Calculated properties

| Crystal | System | Theory | Result |
|---|---|---|---|
| gaseous InBr3(CO) | - | PBE0-D3(BJ) | coordination bond length In-Br, central atom to ligand 2.452 Å; coordination bond length In-C, central atom to ligand 2.613 Å; partial charge on the central In from IAO population analysis 0.74 e; Bader charge of the central In atom 1.46 e |
| gaseous InBr2⁺ | singlet, cation of: indium dibromide | ωB97X-D3(BJ) | centre-to-ligand In–Br distance 2.329 Å; Br–In–Br valence angle 180 ° |
| gaseous InBr3(C2H4)⁻ | doublet, anion of: tribromo(ethylene)indium | ωB97X-D3(BJ) | centre-to-ligand In–Br distance 2.528 Å; distance from the In centre to the nearest ligand C atom 2.202 Å; center-to-ligand d_max(In–C) 2.999 Å; smallest ∠(Br–In–Br) 107 °; maximum bond angle θ(Br-In-Br) 108 °; smallest Br-In-C2H4 angle 102 degrees |
| gaseous InBr⁻ | doublet, anion of: indium monobromide | ωB97X-D3(BJ) | In–Br interatomic distance 2.694 Å |
| gaseous InBr3(PMe3) | - | PBE0-D3(BJ) | coordination bond length In-Br, central atom to ligand 2.491 Å; coordination bond length In-P, central atom to ligand 2.586 Å; partial charge on the central In from IAO population analysis 0.62 e; Bader charge of the central In atom 1.38 e |